DFT results

## tetragonal W2Al3 [#139]
LDA results
density of states within about 0.2 eV of the Fermi level: 0.480 states/eV per atom

## tetragonal CuRu3 [#123]
GGA-PBE results
remark: without LO-TO splitting
highest zone-center phonon: 229 cm-1

## nantokite (copper(I) chloride)
GGA-PBEsol results
Poisson's ratio (Hill average): 0.423
longitudinal speed of sound in a polycrystal: 4.139 km/s
transverse speed of sound in a polycrystal: 1.516 km/s
elastic Debye temperature: 193.5 K
measured: Poisson's ratio = 0.396 (zincblende, Hill average from single-crystal stiffnesses, ultrasonic pulse), longitudinal speed of sound = 3.512 km/s (zincblende, Hill average from single-crystal stiffnesses, ultrasonic pulse), transverse speed of sound = 1.456 km/s (zincblende, Hill average from single-crystal stiffnesses, ultrasonic pulse), Debye temperature = 240 K (sphalerite, 300 K)

## rhombohedral HfMg2B6 [#166]
PET-OMAD-S (machine-learned potential) results
bulk modulus: 184 GPa

## B2 MgAg [#221]
r²SCAN results
density of states within about 0.2 eV of the Fermi level: 0.266 states/eV per atom
mean Fermi velocity: 13.76 10⁵ m/s
Drude plasma energy (mean over directions): 8.632 eV
resistivity times mean free path, ρλ (mean over directions): 9.202 10⁻¹⁶ Ω m²

## tetragonal ordered Cd0.5Zn0.5Se [#115]
LDA results
volume: 25 Å³/atom

## cubic mercuric fluoride [#225]
PET-OMAD-S (machine-learned potential) results
remark: without LO-TO splitting
highest zone-center phonon: 230 cm-1

## hexagonal YGa2 [#191]
GGA-PBEsol results
density of states within about 0.2 eV of the Fermi level: 0.412 states/eV per atom
mean Fermi velocity: 6.387 10⁵ m/s
shear modulus (Hill average): 59.14 GPa
Young's modulus (Hill average): 142.9 GPa
elastic constant C11: 191.2 GPa
elastic constant C12: 55.36 GPa

## 4H-silver [#194], started as P63/mmc
GGA-PBEsol results
resistivity at 300 K: 2 μΩ cm
measured: Ag (Fm-3m): resistivity = 1.59 μΩ cm (DC)

## MgZn2O3 [P3m1], +0.5% uniaxial strain along [0001]
PBEsol on HSE06 bands + SOC results
electron mobility at 300 K (mean over directions): 211.1 cm²/(V s)
electron mobility at 300 K (along the stress): 218.4 cm²/(V s)
electron mobility at 300 K (across the stress, on average): 207.5 cm²/(V s)

## Cr3Ge [Pm-3n], on the lattice of Cr3Si
LDA results
calculated band gap: 0.0 eV
measured: unstrained Cr3Ge (A15, Pm-3n): band gap = 0 eV (a metal, no gap)

## rhombohedral ordered Mg0.5Zn0.5O [#160], -0.75% biaxial strain in the (0001) plane
PET-MAD-S 1.6 (machine-learned potential) results
volume: 12 Å³/atom